First-principles data

According to hybrid DFT (HSE06), W substituting for Si in Mg2SiO4 (Cmc21) (1 in 10) (remark: doubtful: two programs disagree under PBEsol) has a largest spin moment on one atom of 0.973 μB. According to hybrid DFT (HSE06), a neutral zinc monovacancy in RbKZnGe (Amm2) (32-atom supercell) has a largest spin moment on one atom of 0.000 μB.